First-principles data

crystal & symmetry & case & method & remark & result \\
\hline
clean W(110) & - & thiophene adsorbed, supercell area of 1.13 nm² & RPBE//r2SCAN+rVV10 & not checked against measurements & molecular adsorption energy (negative if bound) -1.32 eV \\
gas-phase reaction CoCp(CO) + cyclo[NHSiH2NHSiH2] → CoH(cyclo[NSiH2NHSiH2])Cp(CO) & - & second reactant: a molecular model of a silazane ring of two Si; surface modeled: silicon nitride & ωB97M-V//ωB97X-D3(BJ) & not checked against measurements; a structure keeps a stray imaginary mode & activation enthalpy at 298 K (from separated reactants, triplet path) 122.1 kJ/mol \\
cyclo[CH(SiI3)CHCHCHCH] adsorbed on Si-terminated NiSi2(111) & - & - & rev-vdW-DF2 & - & zero-point energy change on adsorption 0.02 eV; net Bader charge on the adsorbate -1.00 e; work function change on adsorption (one adsorbate per 1.15 nm²) -0.13 eV; highest harmonic wavenumber of the adsorbate 3105 cm-1 \\
alpha-titanium & - & Be on a lattice site (BeTi) & DFT (r2SCAN) & the same calculation in PBEsol missed its lab check & lowest principal value of the elastic dipole (positive if it expands the crystal) -6.2 eV; middle principal value of the elastic dipole (positive if it expands the crystal) -6.1 eV; highest principal value of the elastic dipole (positive if it expands the crystal) -6.1 eV \\
amorphous In-Ga-Zn-O (In:Ga:Zn = 2:1:1) & - & In atom (neighbours O at 2.00, 2.07, 2.12, 2.16 and 2.39 Å; nearest metal In at 3.19 Å; 2.89 Å from the defect) at interstitial H (charge 0; as H on metal; nearest metals Ga at 1.9 Å, Zn at 2.6 Å, Ga at 2.7 Å, Ga at 2.8 Å and In at 2.9 Å) & LAK on r2SCAN geometries & a learned potential made the glass; the isotropic part lacks core polarization; this form is never the stable one in HSE06 & isotropic ¹¹⁵In hyperfine coupling -29.0 MHz; principal ¹¹⁵In hyperfine value (smallest in size) -28.3 MHz; principal ¹¹⁵In hyperfine value (middle in size) -29.1 MHz; principal ¹¹⁵In hyperfine value (largest in size) -29.5 MHz \\
Hf(NH)Cl* → Hf(NH)* + Cl* on Hf/N-terminated HfN(100) & - & - & RPBE//rev-vdW-DF2 & this method puts whole depositions too far uphill; the program warned about an electronic state & reaction energy (each species adsorbed separately) 0.72 eV \\
OH-terminated amorphous SiO$_2$ (4.1 OH nm⁻²) & - & W(CO)6 adsorbed on a full inhibitor layer of (dimethylamino)trimethylsilane (bound by SiMe3(NMe2) + H* → SiC3H9* + C2H7N; 2.8 per nm²), supercell area of 1.45 nm² & transition-state theory on HSE06-D3(BJ)//r2SCAN+rVV10 & not checked against measurements; one patch of a glass that a learned potential made; the slab has a lower form; with estimated vibrations & Arrhenius activation energy of molecular desorption (250 °C) 0.53 eV; log10 of the rate constant of molecular desorption in s⁻¹ (150 °C) 10.2; log10 of the rate constant of molecular desorption in s⁻¹ (250 °C) 11.5; log10 of the rate constant of molecular desorption in s⁻¹ (350 °C) 12.3 \\
bare Mo(110) & - & ordered monolayer of the phosphonic acid C11H23O3P (R-PO(OH)2 → RPO3H* + ½ H2, R = undec-10-enyl), 4.77 molecules per nm², 1 per cell & rev-vdW-DF2 & - & number of gauche bonds in the tails 0 per cell; mean number of bonds to the surface 3 per molecule; mean bond length from the molecule's O to the surface's Mo 2.27 Å \\
diamond cubic Si & Fd-3m & In on Si's site next to interstitial C, charge -1, Cs symmetry, local vibrational mode: the 2nd highest of 3 & DFT (r2SCAN) & - & share of the mode's kinetic energy (on the defect's C) 0.71; share of the mode's kinetic energy (on a Si 1.76 Å from the defect's C) 0.19; share of the mode's kinetic energy (on a Si 1.78 Å from the defect's C) 0.09; angle of the motion from a ⟨100⟩ direction (for the defect's C) 23 degrees \\
beta-trisilicon tetranitride & - & substitutional O impurity at the N site paired with a N monovacancy (ON–VN), charge 0, C1 but nearly Cs symmetry, atom: the defect's O, with 2 Si as neighbours & DFT (r2SCAN) & - & single-atom (Einstein) wavenumber (stiffest axis, with all other atoms held) 829 cm-1; single-atom (Einstein) wavenumber (middle axis, with all other atoms held) 543 cm-1; single-atom (Einstein) wavenumber (softest axis, with all other atoms held) 352 cm-1 \\
interstitial H in amorphous In-Ga-Zn oxide (In:Ga:Zn = 2:1:3) & - & mean over 4 sites with 1 In around the site & hybrid DFT (HSE06) & a learned potential made the glass; not checked against measurements; in r2SCAN it would probably ionise first at some sites & lowest single-hop barrier (charge -1, H moves among the metals) 0.71 eV \\
gas-phase conversion of TiBr$_4$ to TiBr$_3$I via protonolysis by HI with release of HBr & - & - & PBE0-D3(BJ)//ωB97X-D3(BJ) & the same calculation in ωB97M-V missed its lab check on transition metals' reaction enthalpies & reaction enthalpy at 298 K 8.6 kJ/mol \\
the gas-phase reaction SnCl3(OMe) → SnCl2(OMe) + Cl & - & - & a collision-limit estimate on ωB97M-V//PBE0-D3(BJ) & not checked against measurements & log10 of an upper bound on the high-pressure rate constant in s⁻¹ (200 °C) -21.5; log10 of an upper bound on the high-pressure rate constant in s⁻¹ (300 °C) -14.8; log10 of an upper bound on the high-pressure rate constant in s⁻¹ (400 °C) -10.0 \\
BaPt$_2$Cd$_4$ & P4$_2$/mnm, No. 136 & cell and coordinates from the r²SCAN meta-GGA & DFT-PBEsol & - & mean Fermi velocity 7.74 ×10⁵ m/s \\
α-quartz germanium(IV) oxide & - & substitutional B impurity at the Ge site (BGe), charge 0, spin 1/2, about C1 symmetry, nucleus: Ge with 4 O at 1.73 to 1.78 Å, 1.78 Å from the atom with the most spin & hybrid DFT (HSE06) & the sign means little, as η is near 1 & quadrupole coupling eQVzz/h of ⁷³Ge 7.17 MHz; field-gradient asymmetry η 0.97 \\
an O vacancy near the interface of monoclinic HfO2(001) on amorphous SiO2 & - & 6.2 Å into the amorphous SiO2 from interface 1, at a site bonded to 2 Si & DFT (r2SCAN) & one site in one model; includes a wider rearrangement of the stack; not converged with the cell's size; the same calculation in HSE06 missed its lab check & effective correlation energy U (charge +1) -1.88 eV \\
PtAl & P2$_1$3, No. 198 & - & PBEsol + non-self-consistent spin-orbit coupling on rescaled r2SCAN geometries & not checked against measurements & bulk ballistic conductance per area at 300 K (along [110]) 0.199 ×10¹⁵ S/m² \\
CCC(ads) on Ni(111) & - & - & rev-vdW-DF2 & this method missed its lab check & formation energy (against CH4(g) and H2(g)) 5.28 eV \\
outdiffusion of hydrogen at the IrSi(011) surface with Si termination & - & axes b < a < c, 1.3 H atoms/nm², from its most stable site up to 2.15 Å deep to that on the surface & r2SCAN+rVV10 on rescaled rev-vdW-DF2 geometries & not checked against measurements & overall barrier (without zero-point energy) 0.31 eV \\
clean Ru(0001) & - & reaction HfCl4 → HfCl3* + Cl* at a full inhibitor layer of pyridine (bound by pyridine → pyridine*; 2.5 per nm²), surface cell area 1.57 nm², p = 10 Pa & transition-state theory on rev-vdW-DF2//r2SCAN+rVV10 & not checked against measurements; the inhibitors move aside, over an unknown barrier; with estimated vibrations & Arrhenius activation energy of the reaction from the adsorbed state (250 °C) 0.33 eV; log10 of the rate constant of the reaction from the adsorbed state in s⁻¹ (250 °C) 10.0; log10 of the reverse rate constant in s⁻¹ (250 °C) 3.3; log10 of the forward rate per site in s⁻¹, ignoring the reverse reaction (250 °C) 4.1 \\
gas-phase ion-pair formation e⁻ + PO(OMe) → PO⁻ + OCH3⁺ (rearranged) + e⁻ & - & - & ωB97M-V//ωB97X-D3(BJ) & not checked against measurements & thermochemical threshold energy at 0 K 10.45 eV \\
ferroelectric lithium metaniobate & R3c, No. 161 & substitutional W impurity at the Nb site (WNb) & hybrid DFT (HSE06) & this charge state isn't settled & distance from the W atom to its nearest neighbour, O (charge +1) 1.81 Å; displacement of the W atom from the lattice site (charge +1) 0.04 Å; distance from the W atom to its nearest neighbour, O (charge 0) 1.80 Å; displacement of the W atom from the lattice site (charge 0) 0.10 Å; distance from the W atom to its nearest neighbour, O (charge -1) 1.93 Å; displacement of the W atom from the lattice site (charge -1) 0.13 Å \\
L10 PdZn & P4/mmm & - & optB88-vdW//rev-vdW-DF2 & not checked against measurements; counts from a falsely ferromagnetic state of an element & harmonic free energy of formation at 200 °C -0.544 eV/atom; harmonic free energy of formation at 300 °C -0.541 eV/atom; harmonic free energy of formation at 400 °C -0.537 eV/atom \\
gaseous Ge(GeH3)Cl3 & - & name: trichloro(germyl)germane & ωB97X-D3(BJ) & - & Ge-Ge distance 2.399 Å; Ge-Cl distance (center to ligand) 2.135 Å; Cl-Ge-Cl angle (at the central atom) 107 degrees; Cl-Ge-Ge angle (at the central atom) 112 degrees \\